Formula	Space group	System	Method	Remark	Result
orthorhombic Cd₄IrSr	Pmma	-	PET-MAD-S 1.6 (machine-learned potential)	-	bulk modulus B_0 51 GPa
rhombohedral TaO₂	R-3m	-	DFT-LDA	-	density of states within about 0.2 eV of the Fermi energy 0.706 states/eV per atom; mean Fermi speed 3.155 10⁵ m/s
tetragonal Nb₂HfN₃	I4/mmm	-	DFT (PBEsol)	-	calculated electronic band gap 0.00 eV
monoclinic Ni₃CoSi₄	Pm	+3% biaxial strain in the (100) plane	GFN1-xTB (tight binding)	doubtful: it relaxed to a cell whose proportions differ from the given one's by over 8%	V/N 13.7 Å³ per atom